Calculated properties

Zr3Pt2AuAl3 (P-62m), (10-10) surface, 5.9 Å film by PET-MAD-S 1.6 (machine-learned potential) → surface energy σ 2.12 J/m2
TiRu2Ge (Fm-3m) by PBEsol → cell volume per atom 13.6 Å^3/atom
ScHfIrPd (F-43m), neutral Hf-on-Pd antisite, 32-atom cell, from the pure elements by MS1 (remark: doubtful: it includes the strain energy of another functional's geometry) → formation energy 2.88 eV
hexagonal Sc4GeC2Bi (#187), neutral vacant Sc site (site 2 of 2), vs. pure elements, 32 atoms/cell by PBEsol → formation energy 5.55 eV
hexagonal Ta4SnC2P(11-20) (#187), d_slab = 4.9 Å by HSE06 → DOS within ~0.2 eV of EF 0.384 states/eV per atom
cubic TiIrPdCu (#216) by rev-vdW-DF2 → DOS within ~0.2 eV of EF 0.328 states/eV per atom, Fermi velocity averaged over the Fermi surface 3.886 10⁵ m/s
trigonal Ba2SH2(10-11) (#164), d_slab = 10.2 Å by r2SCAN → calculated minimum direct band gap 2.772 eV
orthorhombic silver gallium disulfide (AgGaS2) (#33), (0 1 0) surface, d_slab = 4.0 Å by HSE06 → surface energy σ 0.31 J/m2
cubic Sc3Ga (#221), neutral interstitial C atom, supercell of 32 atoms, under scandium-rich conditions by r2SCAN → formation energy -2.64 eV
LaMoN3 (P21/m) by TM → calculated bandgap energy 1.49 eV
Ag2GaS3 (Cc), P substituting for S (site 3 of 3), 1 in 24 by r2SCAN → length of lattice vector a 6.786 Å, b-axis lattice constant 12.14 Å, unit cell dimension c 6.691 Å, mean dopant-site bond length (CN = 4) 2.390 Å, atomic volume change ΔΩ/Ω0 -0.145 %
Ti2GaC MAX phase (P63/mmc) by r2SCAN → DOS within ~0.4 eV of EF 0.355 states/eV per atom